Calculated properties

* 1L CuInP2Se6 (CuInP2S6 prototype), at +4% biaxial strain, in a form with the mobile ion in the middle plane, moved towards the phosphorus, on the polar form's lattice: PBEsol (remark: not checked against measurements) ΔE relative to the polar state 121.72 meV per 10-atom cell